Calculated properties

Compound & Symmetry & Method & ΔE$_{f}$ [eV/atom] \\
\hline
chalcopyrite AgAlSe2 & I-42d & DFT-r2SCAN & -0.74 \\